Computed values

RS-DDH run on AsOCl (P4/nmm), in the SbOCl lattice finished: computed band gap = 2.26 eV
r2SCAN+D3(BJ)-ATM run on Cs2AsOF5 (I4mm) finished: computed band gap = 4.21 eV